Computed values

Within r²SCAN+rVV10, antipolar orthorhombic (Pbca) HfO2 with La on 12.5% of the cation sites and compensating vacancies on 3.12% of the O sites (clamped to the polar phase's (001) plane at 0% biaxial strain, in its own lowest orientation, one quasi-random Hf28La4O62 cell) (remark: not checked against measurements) is found to have an energy relative to the polar orthorhombic Pca2_1 film of -1.5 meV per formula unit. A Zn atom (bonded to 3 O; to 4 O without the defect; 2.51 Å from the defect) at an O vacancy holding one H (charge +1; as H on metal; the missing O was bonded to 1 Ga and 2 Zn; nearest metals Ga at 1.9 Å, Zn at 1.9 Å, Zn at 2.5 Å, Ga at 3.3 Å and Zn at 3.4 Å) in amorphous In-Ga-Zn oxide (In:Ga:Zn = 1:1:2) was studied in LAK on r²SCAN geometries (remark: such values missed their lab check; a learned potential made the glass), where its nuclear quadrupole coupling constant C_Q of ⁶⁷Zn equals 51.8 MHz. halite-structure MgO with 4 Ga and 2 vacancies on the Mg sublattice per 16 formula units (lowest-energy config. found, stress = 0, SG C2/m, pseudocubic a ≤ b ≤ c) was studied in r²SCAN+rVV10 (remark: not checked against measurements), where its lattice parameter a equals 4.168 angstrom, its b lattice parameter equals 4.178 angstrom, its c-axis lattice constant equals 4.193 angstrom, its formula unit volume Vfu equals 18.25 Å³ and its maximum deviation from 90° of the angles between lattice vectors equals 0.1 deg. Within DD-r²SCAN, Nb on Hf's site next to interstitial F in monoclinic HfO2 in P21/c (in its lowest form at each charge) (remark: not checked against measurements) is found to have a (+1/0) defect level above the top of the valence band of 1.52 eV, a pressure dependence of the (+1/0) level above EV, d(ET − EV)/dP of 22 meV/GPa and a pressure dependence of the (+1/0) level depth below EC, d(EC − ET)/dP of -14 meV/GPa. an adlayer of Al(CH₃) on the Al-terminated (101̄1) surface of Ni₂Al₃ (A = 1.21 nm²) was studied in rev-vdW-DF2, where its WF at 0.8 per nm² equals 4.08 eV, its average net Bader charge on each adsorbate at 0.8 nm^-2 equals 0.35 e, its WF at 4.1 per nm² equals 4.36 eV, its WF at 5.8 per nm² equals 4.41 eV, its WF at 8.3 per nm² equals 4.47 eV and its average net Bader charge on each adsorbate at 8.3 nm^-2 equals -0.11 e. Within LAK on r²SCAN geometries, a Ga atom (neighbours O at 1.86, 1.87 and 1.88 Å; H at 1.62 Å; nearest metal Ga at 3.03 Å; 1.62 Å from the defect) at an O vacancy holding two H (charge +2; as one H on metal and a hydroxyl; the missing O was bonded to 3 Ga; nearest metals Ga at 1.7 Å, Ga at 2.1 Å, Ga at 2.9 Å, Ga at 3.3 Å and Ga at 3.4 Å) in a-Ga₂O₃ (remark: such values missed their lab check; a learned potential made the glass) is found to have a nuclear quadrupole coupling constant C_Q of ⁷¹Ga of 10.7 MHz and an asymmetry parameter η of the electric field gradient tensor of 0.81. The band of the antisymmetric N-C stretch of CH3 bonded to N (mixed with the rock of CH3 bonded to N; the lower in wavenumber of 2 such; one mode per cell) at the reacting site before the step NMe2* + H* → HNMe2 (earlier: HNMe2 dissociates at a bond to H) on Ir(111) (clean) (simulation cell of 1.0 nm²) was studied in r²SCAN+rVV10 (remark: not checked against measurements), where its infrared intensity per cell for polarization perpendicular to the surface equals 0.0 km/mol. Within HSE06, N on O's site next to N on O's site in rhombohedral LaAlO3 in R-3c (in its lowest form at each charge) (remark: rough, as the host's stress is far from linear; the supercell may bias an open shell's anisotropy; it may have changed its form; not checked against measurements) is found to have a change in defect formation energy at -2% biaxial strain in the (001) plane for charge state +3, with the Fermi level at the VBM of 682 meV. Within HISS, B on Si's site next to Mg on Si's site in 4H-SiC in P63mc (on the quasi-cubic site of Si and the quasi-cubic site of Si, net spin 2 μB at charge -1 and 1 μB at charge -2) (remark: the spin is unsure) is found to have a ΔQ (-1/-2) of 0.85 amu^½ Å and a maximum atomic displacement between charge states -1 and -2 of 0.07 angstrom. An interstitial vanadium atom in HfN in Fm3̄m was studied in RPBE on r²SCAN geometries (remark: not checked against measurements), where its V defect formation energy (reference: elemental bulk V) equals 8.19 eV. Ge substituting for N in ZrN in Fm3̄m (chemical potentials bounded by the elemental phases or spontaneous vacancy formation, competing compounds not considered) was studied in optB86b-vdW on r²SCAN geometries (remark: not checked against measurements), where its defect formation energy of dissolved Ge, Zr-rich chemical potentials, bulk Ge reference equals 2.55 eV and its defect formation energy of dissolved Ge, N-rich chemical potentials, bulk Ge reference equals 5.37 eV. Within harmonic transition-state theory on RPBE//rev-vdW-DF2, bond scission in CH₂CH* yielding C₂H₂* + H* on Si-terminated HfSi(210) (axes chosen so that b < c < a) is found to have a 200 °C forward rate constant, log10(k/s⁻¹) of 2.1, a 300 °C forward rate constant, log10(k/s⁻¹) of 4.0, a 400 °C forward rate constant, log10(k/s⁻¹) of 5.4 and a log10 of the reverse rate constant in s⁻¹ at 300 °C, per site at unit coverages of 7.3. the decomposition of chemisorbed or physisorbed CH₃C(O)CC(CH₃)O to surface-bound CH₃CCC(CH₃)O and O on Co/Si-terminated CoSi₂(110) was studied in rev-vdW-DF2 (remark: this method missed its lab check; the surface itself rearranges), where its reaction barrier measured from the adsorbed reactant equals 0.58 eV. Within binary-encounter-Bethe (BEB) theory on G0W0 levels//ωB97X-D3(BJ), gaseous CuF (name: copper monofluoride) (remark: not checked against measurements) is found to have a total electron impact ionisation cross-section at 12 eV of 0.162 Å², a total electron impact ionisation cross-section at 15 eV of 0.720 Å², a total electron impact ionisation cross-section at 20 eV of 1.68 Å², a total electron impact ionisation cross-section at 30 eV of 3.01 Å², a total electron impact ionisation cross-section at 50 eV of 4.41 Å² and a total electron impact ionisation cross-section at 70 eV of 5.03 Å². Cd substituting for Sr in tausonite (TiSrO₃) was studied in r²SCAN, where its net atomic charge of Cd from Bader analysis, defect charge state +2 equals 1.38 e and its net atomic charge of Cd from Bader analysis, defect charge state 0 equals 1.36 e. B on Si's site next to B on Si's site in Si2N2O in Cmc21 (charge -1, spin 1/2, about C1 symmetry, nucleus: B with 1 O at 1.46 Å and 3 N at 1.55 to 1.68 Å, part of the defect, 1.68 Å from the atom with the most spin) was studied in r²SCAN on HSE06 geometries (remark: in a test radical the isotropic part was over 25% off the all-electron value), where its isotropic ¹¹B hyperfine coupling constant equals -17.1 MHz and its b(¹¹B) (A∥ = a + 2b) equals 1.75 MHz.